DD-RSH-CAM gives Ni on Si's site in zinc-blende GeSi (F-43m) (remark: this method missed its lab check on levels) an emission width at 300 K (electron capture at charge 0) of 0.26 eV.
r2SCAN-D4/SMD//B3LYP-D4 gives Si-N bond breaking by H2O (aqueous, Si3N4 cluster model Si(NHSiH₃)(NH₂)₂-NHSiH₃) (model with 3 extra explicit waters, reacting associatively in pure water) (remark: this method missed its lab check; ωB97M-V's Si-N barriers are far below those from measured etch rates) a Gibbs energy barrier at 25 °C (largest rise from the reactants or any minimum reached first) of 69.5 kJ/mol and a log10 of the Eyring rate per bond in s⁻¹ (25 °C, in pure water) of 0.6.
DFT-r2SCAN predicts that C11b MoSi₂ with Co substituted on Si sites at the (112)[11̄0] symmetric tilt grain boundary (solute at the Si site with the most free volume, 1 atom per 0.82 nm²) (remark: not checked against measurements) has a segregation energy from a substitutional site in bulk MoSi2 (negative if bound) of -0.46 eV.
DFT-r2SCAN predicts that H at the Σ3 symmetric tilt boundary with (112) boundary plane and [11̄0] tilt axis in fcc Cu (most energetically favourable interstice, solute density of one atom per 0.63 nm²) (remark: this method missed its lab check) has a segregation energy from an interstitial site in bulk Cu (negative if bound) of -0.07 eV.
transition-state theory on rev-vdW-DF2//r2SCAN+rVV10 gives the reaction Ru(PhEt)(Et-chd) → Ru(PhEt)* + Et-chd (Ru(PhEt)(Et-chd) = (1-ethyl-1,4-cyclohexadiene)(ethylbenzene)ruthenium) on AlN(0001) with θ(NH₂) = 0.75 and θ(NH₃) = 0.25 per top-layer Al atom (1.00 nm² slab cell, gas phase at 10 Pa) (remark: this method missed its lab check on sticking probabilities; a lower path may exist; an upper limit; crowded by its periodic images; from a constrained structure, not a true saddle; the polar slab has an unscreened field; with estimated vibrations) a Arrhenius activation energy of the reaction from the adsorbed state (250 °C) of 2.22 eV and a log10 of the rate constant of the reaction from the adsorbed state in s⁻¹ (250 °C) of -10.9.
DFT-HSE06 gives a complex of a gallium-on-zinc antisite defect and substitutional nitrogen on the oxygen site in InGaZnO₄ (P2/m, No. 10) (Ga and Zn ordered in rows, charge +1, spin 1/2, on the O site with 2 Ga and 2 Zn at a mean 2.03 Å, about Cs symmetry, nucleus: O with 2 Ga at 1.91 Å and 1 Zn at 2.02 Å, 2.88 Å from the atom with the most spin) an isotropic ¹⁷O hyperfine coupling a of -9.94 MHz, an axial ¹⁷O hyperfine coupling b (A∥ = a + 2b) of -3.71 MHz, a quadrupole coupling eQVzz/h of ¹⁷O of 4.23 MHz, a field-gradient asymmetry η of 0.50, a net spin on the atom (in its Voronoi cell) of 0.019 electrons and a net s spin on the atom (in its PAW sphere) of 0.001 electrons.
DFT-r2SCAN predicts that a Ga atom (bonded to 4 O; to 5 O without the defect; 3.27 Å from the defect) at an O vacancy (charge +2; the missing O was bonded to 1 In and 3 Ga; nearest metals In at 2.0 Å, Ga at 2.2 Å, Ga at 2.4 Å, Ga at 2.8 Å and Ga at 3.3 Å) in a-In-Ga-O (cation ratio In:Ga = 1:5) (remark: not checked against measurements; a learned potential made the glass; includes a lasting rearrangement of the glass; without the cell's charged background, about 0.2 eV higher per unit of positive charge; with the core hole its sign may differ) has an initial-state Ga 1s binding-energy shift (relative to its element's mean in the defect-free film) of 0.16 eV and an initial-state Ga 1s binding-energy shift (relative to the same atom without the defect) of 0.03 eV.
r2SCAN+rVV10 gives a lone Ru ad-atom on Os(0001) (remark: functionals disagree on its spin) a distance to the nearest Os atom (at the easiest hop's saddle) of 2.41 Å, a height above the clean surface's outermost atom (at the easiest hop's saddle) of 1.94 Å, a Bader charge (at the easiest hop's saddle) of 0.12 e and a magnitude of its Hirshfeld spin moment (at the easiest hop's saddle) of 2.04 μB.
HSE06 + Boltzmann transport with a constant mean free path gives TiPtSi (Pnma) (r2SCAN structure, axes b < a < c) (remark: not checked against measurements) a transverse orbital magnetoresistance Δρ/ρ (averaged over three axes, with field times mean free path at 100 T nm) of 5.9 %, a transverse orbital magnetoresistance Δρ/ρ (averaged over three axes, with field times mean free path at 1000 T nm) of 250 %, a longitudinal orbital magnetoresistance Δρ/ρ (averaged over three axes, with field times mean free path at 100 T nm) of 1.2 % and a longitudinal orbital magnetoresistance Δρ/ρ (averaged over three axes, with field times mean free path at 1000 T nm) of 22 %.
DFT-r2SCAN gives F on O's site in rutile TiO2 (P42/mnm) (charge +1) a Bader charge of O (mean over 2 atoms 3.9 Å from the defect's centre) of -1.14 e, a Bader charge of O (one atom 4.0 Å from the defect's centre) of -1.16 e and a Bader charge of O (mean over 2 atoms 4.6 Å from the defect's centre) of -1.17 e.
PBEsol + defect scattering theory predicts that off-center substitutional Si at the Ta site in TaSi₂ (P6₂22, No. 180) (remark: not checked against measurements) has a residual resistivity in the dilute limit (averaged over directions) of 60.7 μΩ cm per at.%.
optB88-vdW//rev-vdW-DF2 predicts that Al(CH₃)₃F(ads) → Al(CH₃)₃(ads) + F(ads) on the W(110) surface (remark: the same calculation in rev-vdW-DF2 missed its lab check; a pose with a barely broken bond is lower; only an estimate, as no saddle converged) has an activation barrier from the adsorbed reactant of 0.05 eV.
harmonic transition-state theory on rev-vdW-DF2 predicts that the reaction Rh(acac)(cod)* + O* → Rh(cod)* + CH3C(O)2CHC(CH3)O* on Rh(211) (acac: acetylacetonate, cod: 1,5-cyclooctadiene) (remark: this method missed its lab check on barriers; a lower path, on which other bonds change too, may exist; only an estimate, as no saddle converged) has a log10 of the forward rate constant in s⁻¹ (200 °C, per site at unit coverages) of -5.7, a log10 of the forward rate constant in s⁻¹ (300 °C, per site at unit coverages) of -2.5, a log10 of the forward rate constant in s⁻¹ (400 °C, per site at unit coverages) of -0.2 and a log10 of the backward rate constant in s⁻¹ (300 °C, per site at unit coverages) of -6.7.
DD-PBE0 on HSE06 geometries predicts that a boron–nitrogen divacancy in c-BN (charge -1, spin 1/2, about Cs symmetry, nucleus: N with 3 B at 1.51 to 1.52 Å, with the most spin) has an isotropic ¹⁴N hyperfine coupling a of 55.1 MHz, an axial ¹⁴N hyperfine coupling b (A∥ = a + 2b) of 33.1 MHz, a quadrupole coupling eQVzz/h of ¹⁴N of 2.31 MHz and a net spin on the atom (in its Voronoi cell) of 0.618 electrons.
r2SCAN-D4//ωB97X-D3(BJ) predicts that the gas-phase ligand exchange IrF6 + SiCl4 → IrClF5 + SiCl3F (remark: not checked against measurements; strong spin-orbit coupling is left out) has a reaction enthalpy at 298 K of -86.9 kJ/mol.
scalar-relativistic r2SCAN predicts that a neutral Ti atom interacting with a neutral As atom in vacuum (lowest-lying state found, classical elastic scattering, repulsive part of the interaction, vs. relative kinetic energy) (remark: not checked against measurements) has a momentum-transfer cross section (at 100 eV) of 3.79 Å², a momentum-transfer cross section (at 300 eV) of 2.30 Å², a momentum-transfer cross section (at 1000 eV) of 1.15 Å² and a momentum-transfer cross section (at 3000 eV) of 0.576 Å².
r2SCAN+rVV10 predicts that the etch step *Ir + *O → IrO(g) (the Ir is an adatom, and takes O from the terrace) on (111) surface of iridium carrying 1.0 O per nm² on the terrace (1.02 nm² surface cell) (remark: not checked against measurements; the open-shell product is less sure) has a reaction energy (to the separated products) of 4.81 eV, a desorption energy of the gaseous product of 4.86 eV and a desorption energy of the gaseous product (from its lowest adsorbed form found) of 6.00 eV.
transition-state theory on rev-vdW-DF2//r2SCAN+rVV10 gives the reaction Hf(NMe2)4 → Hf(NMe2)3* + NMe2* (Hf(NMe2)4 = tetrakis(dimethylamido)hafnium) at a full inhibitor layer of diethyl sulfide (bound by Et2S → C2H5S* + C2H5*; 2.5 per nm²), less one molecule per cell, on bare (0001) face of ruthenium (1.57 nm² slab cell, gas phase at 10 Pa) (remark: not checked against measurements; the inhibitors move aside, over an unknown barrier; the top may be a constrained point on the way into the layer; with estimated vibrations) a log10 of the rate constant of the reaction from the adsorbed state in s⁻¹ (250 °C) of 3.5.
DFT-r2SCAN gives Co on Nb's site in NbB2 (P6/mmm) a Bader charge of Co of 0.27 e, a magnetic moment of Co of 0.0 μB, a relaxation volume of -1.5 Å³ and a shortest Co-B distance of 2.04 Å.
optB88-vdW//rev-vdW-DF2 predicts that the reaction Al(CH3CH(CH2)CH3)2(Cp)* → Al(CH3CH(CH2)CH3)2* + (Cp)* on Al-terminated Al3Ta(110) (remark: this method puts whole depositions too far uphill) has a reaction energy (each species adsorbed separately) of -0.63 eV.
DFT-PBEsol predicts that interstitial F at the coincidence interface of B20 CoSi(001) with O-terminated α-quartz SiO2(0001) (area per solute 1.54 nm², supercell with 8:7 surface cells, rotation angle 0°, in-plane strains in SiO₂ of 2.9% and 1.8%) (remark: the same calculation in r2SCAN missed its lab check; an idealized interface, with no sites tried inside the SiO2; the partner has distorted; the host has moments that may be an artifact; the interface was relaxed in a higher electronic state; the conductor would break within itself first; the fracture surfaces are metastable; the bare oxygen-rich face may have a lower form) has a Rice-Wang change in the work of separation per solute atom (negative if embrittling) (solute on the CoSi fracture surface) of -1.25 eV.
rev-vdW-DF2//r2SCAN+rVV10 predicts that the reaction Al* + 3 F* + SiBr4(g) → Al vacancy + AlF2Br(g) + SiFBr3(g) at a top Al atom (originally bonded to 5 F) on AlF₃ in amorphous form (1.39 nm² surface cell) (remark: r2SCAN+rVV10 missed its lab check on which materials etch; one site of one small amorphous model) has an overall reaction energy per atom removed of 3.45 eV.
optB88-vdW//rev-vdW-DF2 predicts that SiI₃_ad → SiI₂_ad + I_ad on IrSi (011) (Si-terminated, axes b < a < c) (remark: not checked against measurements) has a reaction energy (each species adsorbed separately) of -0.79 eV.
ωB97M-V/SMD//B3LYP-D4 predicts that the rupture of the Si–O bond of Si(NH₂)(OH)₂-OSiH₃ (a model cluster for silicon oxynitride) by a water molecule with the aid of H₃PO₄ in aqueous solution (explicit solvation by 3 further H2O, 1 mol dm⁻³ etchant, by an associative mechanism) (remark: this method missed its lab check; in ωB97M-V/SMD it lies below a neighboring minimum, so is no barrier from that side) has a Gibbs energy of the second transition state relative to the separated reactants (H transfer, 25 °C) of -1.1 kJ/mol and a Gibbs energy of the third transition state relative to the separated reactants (H transfer, 25 °C) of 11.6 kJ/mol.